Task: estimate the PET-OMat-S (machine-learned potential) result for Rb2PtTe2 (space group Immm).
Answer: mean atomic volume 36 Å³/atom

Task: estimate the r2SCAN result for the (11-20) surface of Ga3Al2PSb4 (space group R3m) (4.2 Å film).
Answer: EA 3.7 eV

Task: estimate the r2SCAN result for La3Al4 (space group Immm).
Answer: compression modulus 50 GPa

Task: estimate the PBEsol result for the V10Mo (001) surface (space group C2/m) (d_slab = 16.8 Å).
Answer: E_vac − E_F 3.9 eV

Task: estimate the r2SCAN result for the InGaAsSb (010) surface (space group Cm) (d_slab = 6.5 Å).
Answer: EA 4.5 eV

Task: estimate the PBEsol result for the CsRbO (11-20) surface (space group R3m) (d_slab = 6.2 Å).
Answer: surface energy 0.3 J/m2

Task: estimate the r2SCAN result for the Co2Pt2Ni3 (11-20) surface (space group R3m) (d_slab = 5.2 Å).
Answer: E_vac − E_F 4.6 eV

Task: estimate the PBEsol result for a neutral Cu vacancy (site 2 of 2) in Cu6ZnGa (space group P-6m2) (24-atom cell, from the pure elements).
Answer: formation energy E_f 0.9 eV

Q: What does LDA give for V_In⁰ (site 2 of 6) in ordered InP0.875As0.125 (space group Amm2) (32 atoms per supercell)?
A: The calculated energy gap between occupied and unoccupied states is 0.000 eV.

Task: estimate the PBEsol result for Y_Ta in hexagonal Ta2N (space group P-31m) (on 1 of 18 sublattice sites).
Answer: N(E) within ~0.4 eV of E_F 0.305 states/eV per atom

Q: What does HSE06 give for the α-V2O5 (100) surface (d_slab = 5.3 Å)?
A: The EA is 5.3 eV.
In the lab, V2O5 (Pmmn) shows an electron affinity of 6.46 eV.

Q: What does r2SCAN give for Sn2In3AuS8 (space group R3m)?
A: The N(E) within ~0.4 eV of E_F is 0.092 states/eV per atom.